Calculated properties

- S6ScY3 [No. 11]: HSE06 + SOC intrinsic electron or hole concentration at 900 K 9.4e+14 cm^-3
- As2Hf [No. 62]: r2SCAN + SOC (remark: The undoped crystal's own electrons and holes change the coefficient by 10 μV/K or more up to 10²⁰ per cm³ at 300 K, up to 10²⁰ at 600 K and up to 10²¹ at 900 K, and the second set's often at heavier doping and lower temperature too. Those values, of which some even have their sign reversed, hang on the overlap, and on giving electrons and holes the same relaxation time. r2SCAN can close a real gap) intrinsic electron or hole concentration at room temperature 2.5e+20 cm^-3, intrinsic electron or hole concentration at 600 K 3e+20 cm^-3, intrinsic electron or hole concentration at 900 K 3.7e+20 cm^-3
- AgDyTe2 [No. 113]: HSE06 hybrid DFT intrinsic electron or hole concentration at 900 K 8.6e+15 cm^-3
- NbTe4 [No. 124]: HSE06 + SOC intrinsic electron or hole concentration at room temperature 1.1e+21 cm^-3, intrinsic electron or hole concentration at 600 K 1.1e+21 cm^-3, intrinsic electron or hole concentration at 900 K 1.2e+21 cm^-3
- F2OPt [No. 29]: r2SCAN + SOC (remark: The undoped crystal's own electrons and holes change the coefficient by 10 μV/K or more up to 10¹⁸ per cm³ at 600 K and up to 10²⁰ at 900 K, and the second set's often at heavier doping and lower temperature too. Those values, of which some even have their sign reversed, hang on the gap, and on giving electrons and holes the same relaxation time. r2SCAN usually makes a gap too narrow. HSE06 gives these bands a gap of 2.24 eV; The holes are so heavy that they may hop rather than move in bands, which the calculation assumes) intrinsic electron or hole concentration at 600 K 1.5e+17 cm^-3, intrinsic electron or hole concentration at 900 K 4.5e+18 cm^-3
- half-Heusler GeInLi [No. 216]: r2SCAN + SOC (remark: The undoped crystal's own electrons and holes change the coefficient by 10 μV/K or more up to 10¹⁸ per cm³ at 300 K, up to 10¹⁹ at 600 K and up to 10²⁰ at 900 K, and the second set's often at heavier doping and lower temperature too. Those values, of which some even have their sign reversed, hang on the gap, and on giving electrons and holes the same relaxation time. r2SCAN can close a real gap) intrinsic electron or hole concentration at room temperature 3.8e+17 cm^-3, intrinsic electron or hole concentration at 600 K 4e+18 cm^-3, intrinsic electron or hole concentration at 900 K 1.7e+19 cm^-3
- Br4NbOTl [No. 5]: r2SCAN + SOC intrinsic electron or hole concentration at 600 K 7.6e+14 cm^-3, intrinsic electron or hole concentration at 900 K 8.4e+16 cm^-3
- SrRh2(P2O7)2 [P-1]: r2SCAN + SOC intrinsic electron or hole concentration at 900 K 8.9e+15 cm^-3
- Cu2S2Se2SiZn [No. 5]: r2SCAN + SOC intrinsic electron or hole concentration at 900 K 3e+16 cm^-3
- Ag2GeHgSe2Te2 [No. 42]: HSE06 + SOC intrinsic electron or hole concentration at room temperature 3.4e+16 cm^-3, intrinsic electron or hole concentration at 600 K 8.6e+17 cm^-3, intrinsic electron or hole concentration at 900 K 4.4e+18 cm^-3
- Au2SbS2 [C2/m]: HSE06 + SOC intrinsic electron or hole concentration at 600 K 1.1e+15 cm^-3, intrinsic electron or hole concentration at 900 K 1e+17 cm^-3
- As4Hf3Pd4 [No. 6]: HSE06 + SOC intrinsic electron or hole concentration at room temperature 1.7e+20 cm^-3, intrinsic electron or hole concentration at 600 K 2e+20 cm^-3, intrinsic electron or hole concentration at 900 K 2.6e+20 cm^-3